Cu(111) (clean surface), reaction HfCl4 → HfCl3* + Cl* at a full inhibitor layer of p-toluidine (bound by toluidine → C7H8N* + ½ H2; 4.0 per nm²), in-plane cell area 1.48 nm²
functional: r²SCAN+rVV10
remark: the inhibitors move aside, over an unknown barrier
net Bader charge of the reacting Cu atom at the TS: 0.11 e
net Bader charge of the reacting Hf atom at the TS: 2.33 e
net Bader charge of the reacting Cl atom at the TS: -0.60 e